Computed values

Within PBE0@PBE, the (100) face of SiGe (Ama2) (film thickness: 5.9 Å, termination: H) is found to have a calculated lowest direct band-gap energy E_dir of 2.757 eV.
A 2D form of Sn3GeO4 (I4mm) (2-layer stack) was studied in rev-vdW-DF2, where its calculated lowest direct band-gap energy E_dir equals 1.436 eV.
Within GGA-PBEsol, the (100) surface of YAl3N4 (C2/m) (19.8 Å film) is found to have a calculated lowest direct band-gap energy E_dir of 1.209 eV.
Within HSE, a 2D form of ZrHfS4 (C2/m) (2-layer stack) is found to have a calculated lowest direct band-gap energy E_dir of 1.848 eV.